First-principles data

At the DFT-r2SCAN level, monoclinic PdNi3Zr2HfAs4 [Pm] shows a worst-axis ρ_0λ of 186 ×10⁻¹⁶ Ω m².

According to DFT-r2SCAN, tetragonal Ga2Sr3 [P4/mbm] has a worst-axis ρ_0λ of 34.3 ×10⁻¹⁶ Ω m² and a current spin polarization of -12 %.

According to DFT-r2SCAN, tetragonal ZnIr2Ru [P4/mmm] has a worst-axis ρ_0λ of 10.1 ×10⁻¹⁶ Ω m².

At the DFT-r2SCAN level, orthorhombic ZnRh3Sr3 [Cmcm] shows a worst-axis ρ_0λ of 51.4 ×10⁻¹⁶ Ω m².